formula & space group & case & theory & remark & result \\
\hline
hexagonal V2CGe & No. 194 & - & HSEsol & - & density of states within about 0.2 eV of the Fermi energy 0.425 states/eV per atom \\
monoclinic ordered Sn0.5Si3.5C & No. 8 & neutral V_{Si} (site 2 of 7), 30-atom cell, from the pure elements & rev-vdW-DF2 & doubtful: it includes the strain energy of another functional's geometry & E_form 2.11 eV \\